Computed values

* 3R-zirconium(II) chloride: r2SCAN+rVV10 effective mass of conduction electrons within the a–b plane 0.83 m0, electron effective mass along c 0.93 m0
* BaTaO<sub>2</sub>N (BTON) [P4/mmm, #123]: DFT (r2SCAN) effective mass of conduction electrons within the a–b plane 0.31 m0, electron effective mass along c 4.5 m0
* MnSb4O6Cl2 [P212121]: r2SCAN+U electron effective mass along the b axis 0.79 m0, electron mass parallel to the a-axis 0.98 m0, electron effective mass along c 28 m0
* Na3LiPa2Te6 [C2/m]: r2SCAN+rVV10 electron m* at 2° relative to [101] 7.3 m0, effective mass of electrons in the [10−1] direction 10 m0, electron effective mass along the b axis 14 m0
* C<sub>14</sub>H<sub>6</sub>Br<sub>2</sub>O<sub>2</sub> [P-1, #2]: r2SCAN+rVV10 electron m* at 16° relative to [1−10] 2.1 m0, electron m* at 11° relative to [110] 6.8 m0, electron effective mass at 6° from the normal to the ab plane 45 m0
* BiCl<sub>3</sub> (bismuth(III) chloride) [P-31m, #162]: r2SCAN+rVV10 effective mass of conduction electrons within the a–b plane 0.63 m0, electron effective mass along c 2.2 m0
* CoC<sub>2</sub>N<sub>4</sub>H<sub>2</sub> (cobalt(II) hydrogencyanamide) [Pnnm, #58]: DFT (r2SCAN) electron effective mass along the b axis 2.4 m0, electron effective mass along c 2.8 m0, electron mass parallel to the a-axis 3.2 m0
* Rb2OSeCl4 [Cmcm]: r2SCAN+rVV10 electron mass parallel to the a-axis 0.61 m0, electron effective mass along c 4.8 m0, electron effective mass along the b axis 16 m0
* Rb<sub>4</sub>SrBr<sub>6</sub> [R-3c, #167]: r2SCAN+rVV10 effective mass of conduction electrons within the a–b plane 0.39 m0, electron effective mass along c 0.36 m0
* Rb<sub>2</sub>SnBr<sub>2</sub>F<sub>4</sub> [I4/mmm, #139]: r2SCAN+rVV10 effective mass of conduction electrons within the a–b plane 0.84 m0, electron effective mass along c 0.29 m0
* Lu<sub>3</sub>Mg<sub>2</sub>CrS<sub>8</sub> [R-3m, #166]: DFT (r2SCAN) effective mass of conduction electrons within the a–b plane 1.2 m0, electron effective mass along c 2.3 m0
* rucklidgeite (PbBi<sub>2</sub>Te<sub>4</sub>) [R-3m, #166]: r2SCAN+rVV10 effective mass of conduction electrons within the a–b plane 0.15 m0, electron effective mass along c 0.71 m0
* In2TiF6 [C2/m]: r2SCAN+U+rVV10 electron m* at 14° relative to [10−1] 1.7 m0, electron effective mass along the b axis 5.8 m0, electron m* at 10° relative to [101] 9.1 m0
* monoclinic FrBiO2 [C2/c, no. 15]: r2SCAN+rVV10 electron effective mass in a direction tilted 8 degrees from the c axis 0.68 m0, electron eff. mass (8° off the (100) normal) 0.90 m0, electron effective mass along the b axis 1.2 m0
* C<sub>26</sub>H<sub>24</sub>Cl<sub>2</sub>N<sub>8</sub>NiO<sub>10</sub>S<sub>2</sub> [P-1, #2]: r2SCAN+rVV10 effective mass of electrons in the [1−10] direction 2.8 m0
* BaYMnSe4 [P-1]: r2SCAN+rVV10 electron mass parallel to the a-axis 0.11 m0, effective mass of electrons at an angle of 4° to the crystallographic b axis 6.4 m0, electron effective mass at 3° from the normal to the ab plane 43 m0
* Ce<sub>2</sub>AcCuN<sub>4</sub> [Cmcm, #63]: DFT (r2SCAN) electron mass parallel to the a-axis 6.4 m0, electron effective mass along the b axis 12 m0, electron effective mass along c 14 m0
* NaTlSn2F6 [R3]: r2SCAN+rVV10 effective mass of conduction electrons within the a–b plane 0.83 m0, electron effective mass along c 3.1 m0
* Ba<sub>3</sub>SrMg<sub>4</sub>F<sub>16</sub> [Cm, #8]: DFT (r2SCAN) electron eff. mass (13° off the (100) normal) 0.51 m0, electron effective mass in a direction tilted 13 degrees from the c axis 0.57 m0, electron effective mass along the b axis 0.61 m0
* CsK<sub>2</sub>CuO<sub>2</sub> [Pnnm, #58]: DFT (r2SCAN) electron effective mass along the b axis 0.58 m0, electron mass parallel to the a-axis 1.1 m0, electron effective mass along c 1.3 m0
* antiferroelectric orthorhombic lead hafnium oxide: DFT (r2SCAN) electron effective mass along c 0.25 m0, electron effective mass along the b axis 0.45 m0, electron mass parallel to the a-axis 0.53 m0
* WTeCl9 [P-1]: r2SCAN+U+rVV10 electron m* at 9° relative to [1−11] 3.5 m0, electron m* at 28° relative to [11−1] 7.0 m0, electron m* at 13° relative to [011] 44 m0
* Rb<sub>3</sub>K<sub>2</sub>InCl<sub>6</sub> [C2/m, #12]: r2SCAN+rVV10 electron effective mass along the b axis 0.49 m0, electron effective mass along c 0.73 m0, conduction-band effective mass along the bc-plane normal 16 m0
* La<sub>2</sub>NpPuN<sub>6</sub> [P2<sub>1</sub>/c, #14]: DFT (r2SCAN) electron effective mass at 12° from the normal to the ab plane 3.2 m0, effective mass of electrons at an angle of 12° to the crystallographic a axis 11 m0, electron effective mass along the b axis 16 m0